We ran r2SCAN meta-GGA on YHfSi (P4/nmm) and found that its plasma frequency is 2.89 eV, its rms Fermi velocity is 3.57 ×10⁵ m/s, its resistivity times mean free path is 22.1 ×10⁻¹⁶ Ω m², its lowest plasma frequency is 1.69 eV, its highest plasma frequency is 3.33 eV and its resistivity times mean free path along best axis is 17.0 ×10⁻¹⁶ Ω m².